Calculated properties

compound  symmetry  case  method  magnetization M [μ_B/atom]
scandium manganese silicide (Sc2Mn3Si)  P63/mmc, No. 194  -  PBE  0.00
intermetallic CoAl  P63/mmc, No. 194  spins ferromagnetic  LDA  0.26